1. GeHfO3 (space group R3m), (11-20) surface, 11.5 Å film: EV93 calculated Eg^dir 2.839 eV